## N(CH₃)₂* + O* → CH₃NCH₂* + OH* on Ru(0001)
harmonic transition-state theory on rev-vdW-DF2 results
remark: this method missed its lab check on barriers
base-10 logarithm of the per-site forward rate constant in s⁻¹ at 200 °C and unit coverages: -0.6
base-10 logarithm of the per-site forward rate constant in s⁻¹ at 300 °C and unit coverages: 1.7
base-10 logarithm of the per-site forward rate constant in s⁻¹ at 400 °C and unit coverages: 3.4
log10 of the reverse rate coefficient in s⁻¹ per surface site at 300 °C, for unit coverages of the reacting species: 4.5